DFT results

Compound & Space group & Case & Theory & Remark & Result \\
\hline
titanium mononitride (TiN) & Fm$\bar{3}$m, #225 & ordered F-for-N substitution (1 per 8 N sites), neutral Ti8N7F cell of symmetry Fm-3m, in tension along [100], other stresses relaxed & RPBE & not checked against measurements; earlier instabilities weren't tested; the pure host has one before its peak & ideal tensile strength (ITS, first local maximum in true stress) 21.3 GPa; engineering strain at the peak of the tensile stress–strain curve 12.5 %; solute-induced relative change in the host's ideal strength in tension -19.4 % \\
Σ13 (431)[-111] symmetric tilt grain boundary in bcc Mo & - & pulled perpendicular to the grain boundary at fixed cross-section and 0 K, 40-site bicrystal cell, 2.7 Å across at minimum, grains 13 Å thick, energy cutoff of 450 eV & PBEsol & not checked against measurements; usually a few % past an instability & ideal strength in tension, taken as the highest normal stress 31.1 GPa \\
Zr substituting for Ni at the Σ5 (310)[001] symmetric tilt grain boundary in CsCl-type NiAl & - & boundary decorated with one Zr atom per 0.52 nm², elongated along its normal at 0 K with the cross-section held fixed, bicrystal cell of 112 sites, smallest width 5.7 Å, interboundary distance 13 Å & RPBE & not checked against measurements; usually a few % past an instability & ideal strength in tension, taken as the highest normal stress 15.8 GPa \\
tungsten (W) & Im$\bar{3}$m, #229 & ordered Ti-for-W substitution (1 per 16 W sites), W$_{15}$Ti (Pm-3m), neutral cell, [100] uniaxial tension with lateral and shear stresses relaxed & r²SCAN & not checked against measurements; earlier instabilities weren't tested & ideal tensile strength (ITS, first local maximum in true stress) 33.5 GPa; engineering strain at the peak of the tensile stress–strain curve 16.4 %; solute-induced relative change in the host's ideal strength in tension 3.6 % \\